First-principles data

SiF4 adsorbed on amorphous SiO2 with 4.1 OH per nm², coverage 0.69 per nm², intact
functional: r2SCAN+rVV10
remark: this method missed its lab check; one small patch, and a learned potential made the glass; the surface is metastable, as it has a lower form
binding energy to the surface (negative if bound): -0.53 eV